Computed values

Ti3TaSi8 (Cm, #8) was studied in r2SCAN meta-GGA, where its mean atomic volume equals 14.3 A^3/atom.
Within PET-OMat-S (machine-learned potential), Sn2SeTe (R-3m) (at 1.5 GPa) is found to have a mean atomic volume of 29.2 A^3/atom.
NbMoIr3Co3 (Pm, #6) was studied in DFT (PBE), where its mean atomic volume equals 13.5 A^3/atom.
Within PBE+D3(BJ), WMoSe2Te2 (Imm2) (+1% uniaxial strain along [001]) is found to have a hole effective mass (harmonic mean over directions) of 1.230 m0, a strain energy per atom of 0.965 meV atom⁻¹ and an applied uniaxial stress (σ > 0 for tension) of 1.462 GPa.
Within DFT (PBE), Ga5Al2P2As5 (R3m) (+3% uniaxial strain along [1-100]) is found to have a calculated E_gap of 0.42 eV.
Within r2SCAN meta-GGA, a two-dimensional crystal of Al5InTe3Se3 (ε_biax = +4% in plane) (remark: doubtful) is found to have an EA of 3.90 eV.
Within PET-OMAD-S+D3(BJ) (machine-learned potential), zinc-blende CdS (F-43m) is found to have a GH of 15.34 GPa, an E_Hill of 42.66 GPa, an elastic tensor component C11 of 75.60 GPa, an elastic tensor component C12 of 59.41 GPa and an elastic tensor component C44 of 23.50 GPa. In experiments on CdS (hexagonal, P63mc), the shear modulus is 15 GPa (polycrystal, 293 K) and the Young's modulus is 42 GPa (293 K, polycrystal average from single-crystal data).
Within HSE06@PBE, LaLuAl2O6 (I-42m) (+3.6% uniaxial strain along [001], other dimensions held) is found to have a calculated min. direct gap of 5.340 eV.
Bi2RuFeO6 (C2/m, #12) (P = 4.5 GPa) was studied in AM05 (remark: doubtful), where its mean atomic volume equals 11.7 A^3/atom.
Within r2SCAN meta-GGA, Ge3Si (P63mc) (remark: without LO-TO splitting) is found to have an ω_max(Γ) of 403 1/cm.
Within DFT (PBEsol), Sc2Nb2CN3 (R-3m) is found to have a lattice constant a of 3.152 angstrom, a cell length c of 30.84 angstrom, a volumetric mass density of 6.190 g/cm3, an average nearest-neighbor distance of 2.201 angstrom, a distance from niobium to the closest atom in its first coordination shell of 2.173 angstrom and a maximum distance from Nb to its first-shell neighbors of 2.198 angstrom.
Within DFT-LDA, BaHfZn2 (P4/mmm, #123) (uniaxial strain ∥ [110]: +2%, transverse dimensions constant) is found to have an average DOS within approximately ±0.2 eV of the Fermi level of 0.671 states/eV per atom and a mean Fermi speed of 3.920 10⁵ m/s.
CoVO4 (Cmmm, #65) was studied in DFT-LDA, where its formation energy per atom equals -2.13 eV atom⁻¹.
high quartz (SiO2) was studied in DFT (PBE), where its lattice constant a equals 5.106 angstrom, its cell length c equals 5.585 angstrom, its volumetric mass density equals 2.374 g/cm3 and its average nearest-neighbor distance equals 1.623 angstrom. When it is measured, a = 4.999, c = 5.457 Å (high quartz, high-temperature form) and the density is 2533 kg/m³ (β-quartz, high-temperature phase).
Within DFT (PBEsol), cubic CsSnBr3 (Pm-3m, #221) (+1% (110) biaxial strain) is found to have a strain energy per atom of 0.763 meV atom⁻¹ and a mean in-plane normal stress in the tension-positive convention of 0.343 GPa.
Within rSCAN, Li7TaAs4 (C2/c, #15) (remark: doubtful: it includes the strain energy of another functional's geometry) is found to have a formation energy per atom of -0.82 eV atom⁻¹.
Within LAK, Cu2TlSe2 (I4/mmm, #139) ([100] axis strained uniaxially by +3%) is found to have an average DOS within approximately ±0.2 eV of the Fermi level of 0.507 states/eV per atom.
ordered Ge0.2Si0.8 (R-3m, #166) (-1.5% (0001) biaxial strain) was studied in DFT (PBE), where its mean atomic volume equals 20.5 A^3/atom.
normal spinel Mg2TiO4 (P = 10 GPa) was studied in HSE06 hybrid DFT, where its calculated E_gap equals 6.48 eV.
ZnPbSTe (R3m) was studied in DFT-LDA (remark: doubtful: it includes the strain energy of another functional's geometry), where its formation energy per atom equals -0.35 eV atom⁻¹.
Within DFT-LDA, ordered Mg0.5Zn0.5O (P-4m2, #115) (-1.2% (100) biaxial strain) (remark: doubtful) is found to have a lowest ω_opt(Γ) (< 0 if imaginary) of 189.7 1/cm.
Sn3ZnO4 (R3m) (at 2 GPa) was studied in rev-vdW-DF2, where its lattice constant a equals 3.702 angstrom, its cell length c equals 33.20 angstrom, its volumetric mass density equals 6.136 g/cm3, its average nearest-neighbor distance equals 2.144 angstrom, its distance from zinc to the closest atom in its first coordination shell equals 2.013 angstrom and its maximum distance from Zn to its first-shell neighbors equals 2.159 angstrom.
Ta3WS8 (Imm2, #44) (+2.4% (010) biaxial strain) was studied in PBE+D3(BJ) (remark: doubtful), where its average DOS within approximately ±0.4 eV of the Fermi level equals 0.516 states/eV per atom.
RuPdZnPb (P4mm, #99) (-1.6% (001) biaxial strain) was studied in PET-MAD-S 1.6 (machine-learned potential) (remark: without LO-TO splitting), where its ω_max(Γ) equals 192 1/cm.
In4Al2P3Sb3 (P3m1, #156) was studied in DFT (PBE) (remark: doubtful: it includes the strain energy of another functional's geometry), where its formation energy per atom equals -0.17 eV atom⁻¹.
Within DFT (PBEsol), P2Se5 (Fdd2) is found to have a maximum distance from Se to its first-shell neighbors of 2.355 angstrom.
Within DFT (PBE), ordered Sn0.5Si0.5O2 (P63, #173) (remark: without LO-TO splitting) is found to have an ω_max(Γ) of 1105 1/cm.
Within HSE03, alpha-FeSO4 is found to have a magnetization M of 0.67 μB per atom.
Within PET-OMat-S (machine-learned potential), Zn3InAlO6 (R3m) is found to have a mean atomic volume of 11.9 A^3/atom.
Ga2AlAs3 (I-4m2) (+1% biaxial strain in the (001) plane) was studied in DFT (PBE), where its strain energy per atom equals 1.440 meV atom⁻¹ and its mean in-plane normal stress in the tension-positive convention equals 1.029 GPa.
Within DFT (PBEsol), PtNi2GeSi2 (Pmm2, #25) (P = 8 GPa) is found to have a lattice constant a of 3.158 angstrom, a unit-cell edge length b of 3.271 angstrom, a cell length c of 14.39 angstrom, a volumetric mass density of 9.854 g/cm3, an average nearest-neighbor distance of 2.300 angstrom and a distance from silicon to the closest atom in its first coordination shell of 2.226 angstrom.
Zr2TaN3 (P-3m1, #164) was studied in AM05, where its average DOS within approximately ±0.2 eV of the Fermi level equals 0.371 states/eV per atom.